Calculated properties

When a nitrogen-site vacancy (VN) in β-Si$_{3}$N$_{4}$ [P6$_{3}$/m] (charge 0, spin 1/2, on the N site with 3 Si at a mean 1.73 Å, about Cs symmetry, nucleus: N with 3 Si at 1.73 to 1.74 Å, 1.74 Å from the atom with the most spin, mean of 2 alike) is calculated with PBEsol on HSE06 geometries, the a$_{iso}$(¹⁴N) is 16.6 MHz, the axial part b of the ¹⁴N hyperfine interaction (A∥ = a$_{iso}$ + 2b) is 2.12 MHz, the ¹⁴N nuclear quadrupole coupling constant is -2.12 MHz and the atomic spin population (Voronoi partitioning) is 0.045 electrons.
We ran rev-vdW-DF2 on Ti(CH3CH(CH3)O)4(NH) adsorbed on N/Ti-terminated TiN(100) (remark: this method missed its lab check) and found that its formation energy referenced to solid Ti and gas-phase CH$_{4}$, H$_{2}$O, NH$_{3}$ and H$_{2}$ is 0.33 eV.
When the reaction Cu(iPr-amd)* → Cu(CH3CH(CH2)NC(CH3)NCH(CH3)CH3)* + H* on Al-terminated θ-CuAl2(001) precovered with 21.9 Cu per nm² (1.83 nm² cell, iPr-amd: N,N'-diisopropylacetamidinate) is calculated with harmonic transition-state theory on optB88-vdW//rev-vdW-DF2 (remark: the same calculation in rev-vdW-DF2 missed its lab check on clean surfaces' barriers; the surface itself rearranges; the layer rearranges into a lower form than its reference; counts from the reactant's rearranged layer; the top may be too high, as its layer is in a higher form than the reactant's; the layer is metastable; may be too fast, as any rise to the separated fragments isn't counted), the log10 of the forward rate constant in s⁻¹ at 200 °C is -1.0, the log10 of the forward rate constant in s⁻¹ at 300 °C is 1.3 and the log10 of the forward rate constant in s⁻¹ at 400 °C is 3.0.
When an O atom (bonded to 2 In and 1 Ga at 1.81 to 2.12 Å) in a-InGaZnO$_{4}$ obtained at a quenching rate of 3 K ps⁻¹ (defect-free, quenched sample 1) is calculated with HSE06 on r2SCAN geometries (remark: such values missed their lab check; a learned potential made the glass), the NQCC C_Q for ¹⁷O is 5.16 MHz.
When the aqueous equilibrium [MoO2(C2HO4)2(H2O)2] ⇌ [MoO2(C2H2O4)(C2O4)(OH)]⁻ + H2O + H⁺ (ligand, in any protonation state: oxalate) is calculated with PBE0-D3(BJ)/SMD//B3LYP-D4 with 12 explicit outer waters (remark: the same calculation in ωB97M-V/SMD missed its lab check; the method's mean absolute error on like measurements is 2.2 log units; a species often fell apart among outer waters), the negative base-10 logarithm of the acid dissociation constant at 25 °C is -8.4.
We ran PBEsol ΔSCF on r2SCAN+rVV10 geometries on an O atom (bonded to 2 Si of the surface; one of 2 alike) of reacted O2 (split into 2 × O (on Si)) on bare, unpassivated NiSi(010) (space group No. 62, Pnma setting, b shortest) (coverage 0.89 per nm²) (remark: not checked against measurements; the thin slab distorts; the surface is metastable, as it has a lower form; other products may be lower) and found that its ΔBE(O 1s) vs. O bonded to 2 H in gas-phase H$_{2}$O, after adding the work function Φ of the adsorbate-free surface is -4.62 eV.
We ran transition-state theory on rev-vdW-DF2//r2SCAN+rVV10 on the reaction C7H18NO2Si* + H* → C3H9N + C4H10O2Si* at a full inhibitor layer of (3-aminopropyl)triethoxysilane (bound by APTES + H* → SiC7H18NO2* + C2H6O; 1.4 per nm²) on amorphous SiO$_{2}$ film surface with an areal OH density of 4.1/nm² (1.45 nm² cell) (remark: r2SCAN+rVV10 missed its lab check on layers' densities and losses; a higher saddle may lie on the way; one patch of a glass that a learned potential made; the saddle covers only part of the step; the slab has a lower form) and found that its base-10 logarithm of the per-site net rate in s⁻¹ at 150 °C, assuming no competing reactions is -14.2, its base-10 logarithm of the per-site net rate in s⁻¹ at 250 °C, assuming no competing reactions is -8.8, its base-10 logarithm of the per-site net rate in s⁻¹ at 350 °C, assuming no competing reactions is -5.2 and its base-10 logarithm of the per-site net rate in s⁻¹ at 450 °C, assuming no competing reactions is -2.5.
We ran harmonic transition-state theory on optB88-vdW//rev-vdW-DF2 on the reaction Ir(MeCp)(cod)* + O* → Ir(cyclo[CCH2CH2CHCHCH2CH2CH])(MeCp)* + OH* on Ir(111) (cod: 1,5-cyclooctadiene) (remark: the same calculation in rev-vdW-DF2 missed its lab check on barriers; a lower path, on which other bonds change too, may exist) and found that its log10 k$_{fwd}$ (s⁻¹ per site, unit coverages) at 200 °C is 2.7, its log10 k$_{fwd}$ (s⁻¹ per site, unit coverages) at 300 °C is 4.5, its log10 k$_{fwd}$ (s⁻¹ per site, unit coverages) at 400 °C is 5.8 and its log10 of the site-normalized backward rate constant in s⁻¹ at unit coverages, 300 °C is -13.2.
When the reaction Cl* + H* → HCl(g) (recombinative desorption) at neighbouring atoms of two dimers in one row (Ge-Cl and Ge-H) on H-terminated Si$_{0.75}$Ge$_{0.25}$(001)-(2×1) apart from the reaction site, pseudomorphically strained to Si (−1.0%) (2.36 nm² cell) is calculated with r2SCAN+rVV10 (remark: one random arrangement of the alloy), the change in zero-point energy on reaction to the separated products is -0.06 eV.
When CeO$_{2}$ [Fm$\bar{3}$m] (fluorite-type structure, in shear on (001) along [110], other stresses relaxed) is calculated with r2SCAN (remark: past the first instability in r2SCAN), the relative volume change at 24.5% shear strain is 3.9 %, the relative volume change at 28% shear strain is 5.0 %, the relative volume change at 29.8% shear strain is 5.7 %, the relative volume change at 31.5% shear strain is 6.2 % and the relative volume change at 35% shear strain is 7.7 %.
We ran B2GP-PLYP-D3(BJ)//ωB97X-D3(BJ) on the gas-phase dissociative ionization e⁻ + MgCp2 → MgCp + Cp⁺ + 2 e⁻ (remark: not checked against measurements) and found that its thermodynamic energy threshold E$_{thr}$ at 0 K is 11.66 eV.
When LiNbO$_{3}$ [R3c] (LiNbO3-type structure, in compression along [2-1-10], other stresses relaxed) is calculated with r2SCAN, the lateral strain ε$_{lat}$ parallel to [01$\bar{1}$0] at 12% axial shortening is 4.8 %, the lateral strain ε$_{lat}$ parallel to [01$\bar{1}$0] at 14% axial shortening is 6.4 % and the lateral strain ε$_{lat}$ parallel to [01$\bar{1}$0] at 16% axial shortening is 8.6 %.
We ran r2SCAN ΔSCF on an O atom (neighbours Zn at 1.82 Å (which has 3 O), In at 2.11 Å (6 O), In at 2.21 Å (5 O), In at 2.36 Å (5 O); 2.58 Å from the defect) at an O vacancy holding two H (charge 0; as two H on metals; the missing O was bonded to 3 In and 1 Zn; nearest metals In at 2.0 Å, In at 2.2 Å, In at 2.3 Å, Zn at 3.1 Å and Ga at 3.6 Å) in amorphous In-Ga-Zn oxide (In:Ga:Zn = 2:1:1) (remark: not checked against measurements; a learned potential made the glass) and found that its E$_{B}$(O 1s) − ⟨E$_{B}$(O 1s, defect-free film)⟩ is 0.33 eV.
When the gas-phase reaction Hf(NMe2)3(dmae) → Hf(NMe2)3 + dmae (dmae: 2-dimethylaminoethoxo) is calculated with PBE0-D3(BJ), the reactant Hf-O distance to the leaving group is 1.990 Å, the reactant Hf-N distance to the leaving group is 2.592 Å, the Σ(Wiberg-Mayer bond orders) to the leaving ligand is 1.05, the total Bader charge of the departing ligand in the reactant complex is -0.66 e and the vertical electronic dissociation energy (unrelaxed fragments) is 595 kJ mol⁻¹.
When the gas-phase reaction SbCl3(NH2Me) → SbCl3 + MeNH2 is calculated with ωB97M(2)//PBE0-D3(BJ) (remark: not checked against measurements), the BDE at 298 K is 51.2 kJ mol⁻¹.
When wurtzite-structure AlN with 12.5% cation-site occupancy by germanium and 4.17% charge-compensating metal-site vacancies (stress-free, one quasi-random Al40Ge6N48 cell, lowest unconstrained path found for polarization reversal in 48 formula units) is calculated with r2SCAN+rVV10 (remark: not checked against measurements), the polarisation switching barrier is 83.9 meV per formula unit.
When the reaction TiCl4 → TiCl3* + Cl* (dissociative adsorption) on bare W(110) (1.13 nm² cell) is calculated with r2SCAN+rVV10 (remark: not checked against measurements; other bonds change too), the reaction energy relative to the separated reactants is -4.01 eV.
We ran r2SCAN on Sc-doped wurtzite GaN with Sc on 25% of cation sites ((0001) film at +2% biaxial strain, one quasi-random Ga36Sc12N48 cell, single domain) (remark: not checked against measurements) and found that its C11 is 277 GPa, its C12 is 118 GPa, its C13 is 109 GPa, its C33 is 229 GPa and its C44 is 89 GPa.
When the reaction [C4H9S]* + MoCl5 → Cl* + [C4H9S]MoCl4 at a full inhibitor layer of butanethiol (bound by BuSH → C4H9S* + H*; 0.8 per nm²) on bare amorphous HfO$_{2}$ surface (1.19 nm² cell) is calculated with r2SCAN+rVV10 (remark: not checked against measurements; one patch of a glass that a learned potential made), the transition-state energy referenced to the reactants at infinite separation is -1.44 eV, the activation barrier from the adsorbed state is 1.34 eV, the reaction energy before product desorption, relative to the separated reactants is -2.06 eV and the E(separated products) − E(separated reactants) is -0.86 eV.
When an isolated pair of neutral Pt and Au atoms (lowest electronic state found, head-on collision, by centre-of-mass energy) is calculated with scalar-relativistic ωB97M-V (remark: not checked against measurements; lacks spin-orbit coupling, which matters here), the r$_{min}$ at 1 eV is 2.007 Å, the r$_{min}$ at 3 eV is 1.921 Å, the r$_{min}$ at 10 eV is 1.754 Å, the r$_{min}$ at 30 eV is 1.541 Å and the r$_{min}$ at 100 eV is 1.276 Å.
When the mean line of the regular O atoms inside the amorphous GeO2 in a stack of GeO$_{2}$/Ge(111) stack is calculated with PBEsol on HSE06 geometries (remark: one small model of the interface), the σ(ΔE$_{B}$) over atoms for O 1s (initial state) is 0.15 eV.
We ran RPBE on rescaled r2SCAN geometries on the V_Pt–O complex in PtAl$_{2}$ [Fm$\bar{3}$m] (O next to 3 Al) (remark: not checked against measurements; a lower, broken-up form of the interstitial isn't counted) and found that its binding energy of interstitial oxygen to the vacancy excluding ZPE (positive for attraction) is 2.16 eV and its E$_{b}$(O–vacancy) for interstitial O (positive = bound, incl. r²SCAN ZPE) is 2.17 eV.
We ran B2GP-PLYP-D3(BJ)//ωB97X-D3(BJ) on the splitting of a free IrHCl3 molecule into neutral IrCl3 and H fragments (remark: not checked against measurements) and found that its bond cleavage energy at 0 K is 2.64 eV.
We ran rev-vdW-DF2 on the reaction SiHCH3* → SiCH3* + H* on Si-terminated TiSi(210) (axes b < c < a) (remark: this method missed its lab check) and found that its barrier height from the adsorbed reactant to the transition state is 0.61 eV.
We ran r2SCAN+rVV10 on rescaled rev-vdW-DF2 geometries on a single Sb dopant replacing a host atom 4.3 Å under the Rh(111) surface (remark: the same calculation in rev-vdW-DF2 missed its lab check on pure metals; the slab may have a lower magnetic state) and found that its ΔE for host + SbH$_{3}$(g) → host with Sb in place of one Rh + 3/2 H$_{2}$(g) + Rh(s) is -1.77 eV.
We ran HSE06-D3(BJ)//r2SCAN+rVV10 on the etch step (*Si)SiCl3 → *SiCl + SiCl2(g) (SiCl2 leaving; once the site has reacted with 2 Cl2; Ge in place of one of the site's Si neighbours) on Si(100)-(2×1), with one Cl on each dimer atom (1.18 nm² cell) (remark: r2SCAN+rVV10 missed its lab check on desorption; includes the strain of a crowded layer) and found that its ΔE to the separated products is 1.08 eV and its energy change on desorption of the gaseous product is 0.41 eV.
We ran r2SCAN+rVV10//rev-vdW-DF2 on the reaction MoH2Cp2(g) + 3 SiH2I2(g) → MoSi2(s) + SiI2(g) + 5 C2H2(g) + 4 H2(g) + 4 I(g) (remark: this method missed its lab check, putting depositions too far uphill) and found that its electronic energy change of the reaction, ΔE is 18.30 eV, its reaction free energy at 200 °C with each gas at 1 bar is 11.34 eV, its reaction free energy at 300 °C with each gas at 1 bar is 10.02 eV and its reaction free energy at 400 °C with each gas at 1 bar is 8.68 eV.
When bromine substituting for oxygen (BrO) in corundum (Al$_{2}$O$_{3}$) (charge +1) is calculated with HSE06, the on-site force constant of Br along the softest direction is 11.3 eV/Å², the on-site force constant of Br along the intermediate principal axis is 26.2 eV/Å² and the on-site force constant of Br along the stiffest direction is 35.9 eV/Å².
When a parallel heterobilayer of HfS$_{2}$ on GaS with AbbA BcA stacking (sites lettered from the bottom, anions in capitals, strained to a common lattice) is calculated with LDA (remark: not checked against measurements), the interlayer distance between facing atomic planes is 2.909 Å, the electrostatic potential of the top vacuum region relative to the bottom one is -62.0 mV, the ω$_{shear}$ (rigid layers) is 17.1 cm-1 and the ω$_{LBM}$ (rigid layers) is 33.5 cm-1.
We ran r2SCAN with semicore states on an O atom (bonded to 1 In, 1 Ga and 2 Zn at 1.90 to 2.19 Å) in amorphous In-Ga-Zn oxide (In:Ga:Zn = 1:2:1) (defect-free, quenched sample 3) (remark: such values missed their lab check; a learned potential made the glass) and found that its NQCC C_Q for ¹⁷O is -2.24 MHz.
When the gas-phase reaction SiH3Cl → SiH2Cl + H is calculated with a collision-limit estimate on ωB97M(2)//PBE0-D3(BJ) (remark: not checked against measurements), the upper bound on log10(k∞/s⁻¹) at 200 °C is -25.4, the upper bound on log10(k∞/s⁻¹) at 300 °C is -18.0 and the upper bound on log10(k∞/s⁻¹) at 400 °C is -12.7.
When monoclinic (P21/c) ZrO2 with Ba on 6.25% of the cation sites and W on 6.25% of the cation sites (stress-free, one quasi-random Zr28Ba2W2O64 cell) is calculated with PBEsol, the mean static relative permittivity at constant strain is 25.0, the lowest eigenvalue of the clamped static dielectric tensor is 20.7, the middle eigenvalue of the static dielectric tensor at fixed strain is 26.3 and the highest principal component of the static clamped-strain permittivity is 28.0.